| Crystal | Symmetry | System | Functional | Remark | Anisotropic ¹⁸³W hyperfine coupling constant b (A∥ = a + 2b) [MHz] |
|---|---|---|---|---|---|
| cubic diamond (carbon) | - | W on a lattice site (W_{C}), charge -1, spin 1/2, about D2d symmetry, nucleus: W with 12 C at 1.86 to 2.60 Å, part of the defect and with the most spin | DD-PBE0 on HSE06 geometries | transition-metal guests' couplings missed their lab check; the orbital term is left out, and may be large; the isotropic part lacks core polarization | 22.5 |
| ordered Hf0.5Zr0.5O2 | #7 | Ga–W defect pair (Ga_{Hf}–W_{Hf}), polar orthorhombic phase, Hf and Zr in alternate (001) planes, charge -2, spin 3/2, about C1 symmetry, nucleus: W with 6 O at 2.05 to 2.20 Å, part of the defect and with the most spin | PBEsol on HSE06 geometries | transition-metal guests' couplings missed their lab check; the orbital term is left out, and may be large; the isotropic part lacks core polarization | -3.28 |
| monoclinic HfO2 | P21/c | W on Hf's site next to Zr on Hf's site, charge +1, spin 1/2, about C1 symmetry, nucleus: W with 7 O at 1.91 to 2.21 Å, part of the defect and with the most spin | PBEsol on HSE06 geometries | transition-metal guests' couplings missed their lab check; the orbital term is left out, and may be large; the isotropic part lacks core polarization | 35.6 |
| InGaZnO4 (IGZO) | #10 | Mg–W defect pair (Mg_{Zn}–W_{In}), Ga and Zn ordered in rows, charge +1, spin 1, on the In site with 6 O at a mean 2.19 Å, about C1 symmetry, nucleus: W with 6 O at 2.02 to 2.12 Å, part of the defect and with the most spin | PBEsol on HSE06 geometries | transition-metal guests' couplings missed their lab check; sensitive to the k-mesh; rough, as it's sensitive to the k-mesh; the orbital term is left out, and may be large; the isotropic part lacks core polarization | 15.4 |